First-principles data

| compound | case | theory | net spin on all the Mo atoms [electrons] | net spin on all the Si atoms [electrons] |
|---|---|---|---|---|
| diamond cubic Si | Mo_Si defect, charge state 0, S = 1, approximately T_d symmetry | DD-PBE0 on HSE06 geometries | 1.70 | 0.30 |